Formula  System  Theory  Remark  Result
O2 adsorbed on TiN(111), with a full layer of F in the places of the next N  coverage 1.08 per nm², intact  rev-vdW-DF2  an idealized termination; a bond of the surface opens  min. d(O–Ti), adsorbate O to surface Ti 2.04 Å
dicobalt hexacarbonyl tert-butylacetylene adsorbed on bare rutile TiO2(110)  coverage 0.65 per nm², intact  r2SCAN+rVV10  -  min. d(O–Ti), adsorbate O to surface Ti 2.34 Å; largest Co-C bond length change upon adsorption -0.032 Å; largest C-O bond length change upon adsorption 0.012 Å